Simulation summary

| Crystal | Symmetry | System | Functional | Remark | Result |
|---|---|---|---|---|---|
| NH₃/m-HfO₂(1̄11) (clean surface) | - | molecular adsorption, coverage 0.76 nm⁻² | rev-vdW-DF2//r2SCAN+rVV10 | - | binding energy to the surface (negative if bound) -1.29 eV |
| intermediate in the aqueous oxidation of the Si-H bond of SiH(GeH3)2-H (a cluster model of SiGe) by HO2⁻ | - | 3 further explicit waters, etchant at 1 mol/L, multistep oxidation; at this point: adduct | B3LYP-D4/C-PCM | - | r(Si–H_leaving) 1.492 Å; internuclear separation R(Si–O) of the new bond 1.882 Å; angle θ between the newly formed bond and the bond to the leaving group (LG) 91 deg |
| O out-diffusion at the Ni/Si-terminated NiSi(111) surface | - | axes b < a < c, the most weakly bound atom of an adsorbed layer of 5.2 O atoms/nm² (4 per cell), with the others left on the surface, from its most stable site up to 2.15 Å deep to that on the surface | BEEF-vdW on rescaled rev-vdW-DF2 geometries | not checked against measurements; the layer reconstructs the surface, and other reconstructions may be lower; the saddle leads to a state with a displaced host atom | overall barrier height excluding zero-point energy 0.45 eV |
| a-SiO₂ slab with 4.1 surface OH per nm² | - | reaction [C11H19O2]* + Ru(EtCp)2 → EtCp* + [C11H19O2]Ru(EtCp)* (Ru(EtCp)2 = bis(ethylcyclopentadienyl)ruthenium) at a full inhibitor layer of 2,2,6,6-tetramethyl-3,5-heptanedione (enol) (bound by Hthd + OH* → C11H19O2* + H2O; 1.4 per nm²), less one molecule per cell,, A = 1.45 nm², P = 10 Pa | transition-state theory on rev-vdW-DF2//r2SCAN+rVV10 | not checked against measurements; from a constrained structure, not a true saddle; one patch of a glass that a learned potential made; the final products' energy is unknown; the slab has a lower form; with estimated vibrations | base-10 logarithm of the per-site net rate in s⁻¹ at 150 °C, assuming no competing reactions -66.5; base-10 logarithm of the per-site net rate in s⁻¹ at 250 °C, assuming no competing reactions -54.0; base-10 logarithm of the per-site net rate in s⁻¹ at 350 °C, assuming no competing reactions -45.5 |
| rutile SnO₂ | P4₂/mnm, #136 | N_O, -1 charge state, 1 × 10²⁰ defects per cm³, excluding phonon scattering by free carriers | PBEsol (partly with r2SCAN force constants) + T-matrix and Boltzmann transport | the same calculation in r2SCAN missed its lab check on dopants that give free carriers; the defect's scattering is probably a little low | mean phonon scattering rate at 1.5 THz due solely to defect-induced IFC changes 0.085 ns⁻¹; mean phonon scattering rate at 2 THz due solely to defect-induced IFC changes 0.35 ns⁻¹; mean phonon scattering rate at 3 THz due solely to defect-induced IFC changes 23 ns⁻¹; mean phonon scattering rate at 4 THz due solely to defect-induced IFC changes 26 ns⁻¹; mean phonon scattering rate at 6 THz due solely to defect-induced IFC changes 34 ns⁻¹; mean phonon scattering rate at 8 THz due solely to defect-induced IFC changes 18 ns⁻¹ |
| H-transfer step from adsorbed SiHBr to the W(110) surface, SiHBr* → SiBr* + H* | - | - | RPBE//rev-vdW-DF2 | - | activation energy (Ea) relative to the adsorbed reactant state 0.03 eV |
| gas-phase abstraction reaction of MoOCl₄ with SiCl₃ to give MoOCl₃ and SiCl₄ | - | - | PW6B95-D3(BJ)//ωB97X-D3(BJ) | the same calculation in ωB97M-V missed its lab check on transition metals' reaction enthalpies | ΔH_rxn at 298 K -250.5 kJ/mol |
| aqueous conversion of [Mg(C2H4NO2)(H2O)4]⁺ (octahedral, singlet, ligand bound by 1 amine N and 1 carboxyl O) to [Mg(C2H4NO2)(H2O)5]⁺ (octahedral, singlet, ligand bound by 1 carboxyl O) | - | balanced by liquid water; ligand, in any protonation state: glycinate | ωB97M-V/SMD//B3LYP-D4 with no outer waters | not checked against measurements | ΔG°(25 °C) 20.8 kJ/mol |